First-principles data

formula	system	method	remark	result
the reaction cyclo[CH2CH2CH2CH2CH2CH2CH2CH2]* → cyclo[CH2CH2CH2CH2CH2CH2CH2CH]* + H* on Rh(211)	-	optB88-vdW//rev-vdW-DF2	the same calculation in rev-vdW-DF2 missed its lab check	Ea from the adsorbed reactant 0.57 eV; transition-state level on the energy profile, with the gas-phase reactant as zero -0.52 eV
CCHCHC(ads) → CHCHC(ads) + C(ads) on Mo(321)	-	r2SCAN+rVV10//rev-vdW-DF2	the same calculation in rev-vdW-DF2 missed its lab check	Ea from the adsorbed reactant 0.83 eV
the reaction Sc(Me-amd)2* → Sc(Me-amd)* + Me-amd* on Al/Sc-terminated Al3Sc(111)	Me-amd: N,N'-dimethylacetamidinate	r2SCAN+rVV10//rev-vdW-DF2	the same calculation in rev-vdW-DF2 missed its lab check	Ea from the adsorbed reactant 1.12 eV
reaction Ru(C2H5)Cp(CO)2* → Ru(C2H4)Cp(CO)2* + H* on Ru(0001) precovered with 7.5 NH per nm²	supercell area of 1.59 nm²	optB88-vdW//rev-vdW-DF2	the same calculation in rev-vdW-DF2 missed its lab check on clean surfaces' barriers	Ea from the adsorbed reactant 1.06 eV; transition-state level on the energy profile, with the gas-phase reactant as zero -0.69 eV; difference in gas-referenced transition-state energy between the covered and clean surfaces (covered − clean) 1.19 eV
SiClF* → SiCl* + F* on the Si/Ti-terminated C54-TiSi2(131) surface (lattice parameters a < b < c)	-	rev-vdW-DF2	this method missed its lab check	Ea from the adsorbed reactant 0.17 eV
reaction HI* → H* + I* on Al-terminated θ-CuAl2(001) precovered with 13.7 O per nm²	supercell area of 1.46 nm²	RPBE//rev-vdW-DF2	the surface itself rearranges; the layer rearranges into a lower form than its reference; an adsorbed state may be short-lived; the layer has a lower arrangement that the search missed; the barrier may be far too high, as the path may not begin at the reactant's lowest pose; the saddle has no imaginary mode on a rigid slab; counts from the reactant's rearranged layer; the top may be too high, as its layer is in a higher form than the reactant's; may include a further rebuilding of the surface; the saddle is mainly another motion than the bond's breaking; the reactant is unbound in this method, so this means little	Ea from the adsorbed reactant 1.18 eV
reaction Mo(N(CH3)2)* → Mo(CH3NCH2)* + H* on Si-terminated tetragonal MoSi2(112)	-	RPBE//rev-vdW-DF2	the barrier may be too low, as DFT didn't follow the whole path	Ea from the adsorbed reactant 0.61 eV
cyclo[C(CH2CH3)(SiI2)CHCHCHCH](ads) → cyclo[C(CH2CH3)(SiI)CHCHCHCH](ads) + I(ads) over Si-terminated NiSi2 (111)	-	r2SCAN+rVV10//rev-vdW-DF2	the same calculation in rev-vdW-DF2 missed its lab check	Ea from the adsorbed reactant 0.47 eV
the reaction CH3NC(CH3)NC* → CH2NC(CH3)NC* + H* on Ni(111)	-	RPBE//rev-vdW-DF2	-	Ea from the adsorbed reactant 1.03 eV
the reaction Al(Me-amd)(C2H5)2* → Al(C2H5)2* + Me-amd* on Al/Rh-terminated RhAl(110)	Me-amd: N,N'-dimethylacetamidinate	optB88-vdW//rev-vdW-DF2	the same calculation in rev-vdW-DF2 missed its lab check; only an estimate, as no saddle converged; the top lies below the separated reactants or products	Ea from the adsorbed reactant 0.15 eV; transition-state level on the energy profile, with the gas-phase reactant as zero -1.68 eV
bond cleavage in Mo(OH)Cl2* yielding Mo(OH)Cl* and Cl* on the Mo/N-terminated (001) facet of β-phase Mo2N	-	optB88-vdW//rev-vdW-DF2	the same calculation in rev-vdW-DF2 missed its lab check	Ea from the adsorbed reactant 0.03 eV
CCN* → C2* + N* on the Si-terminated CoSi2(111) surface	-	RPBE//rev-vdW-DF2	the surface itself rearranges	Ea from the adsorbed reactant 1.49 eV
reaction Ti(CH3CH(CH3)O)(NH)* → Ti(CH3CH(CH3)O)* + NH* on N/Ti-terminated TiN(100)	-	r2SCAN+rVV10//rev-vdW-DF2	the same calculation in rev-vdW-DF2 missed its lab check	Ea from the adsorbed reactant 2.81 eV
cyclo[CH(O)CHCH2CHCHCH]_ads → cyclo[CCH(O)CHCH2CHCH]_ads + H_ads at the iridium (211) surface	-	optB88-vdW//rev-vdW-DF2	the same calculation in rev-vdW-DF2 missed its lab check	Ea from the adsorbed reactant 1.12 eV
SiN* ⟶ N* + Si* dissociation on the Si-terminated (10-12) facet of NbSi2	-	optB88-vdW//rev-vdW-DF2	the same calculation in rev-vdW-DF2 missed its lab check	Ea from the adsorbed reactant 1.03 eV
the reaction C2H5* → CH3CH* + H* on Ni/Si-terminated NiSi(010) (axes b < a < c)	-	r2SCAN+rVV10//rev-vdW-DF2	the same calculation in rev-vdW-DF2 missed its lab check	Ea from the adsorbed reactant 1.37 eV